DFT results

Calculations on the Pt3Te4–4H-SiC(0001) interface with DFT-r2SCAN yield an interface energy of 0.78 J/m².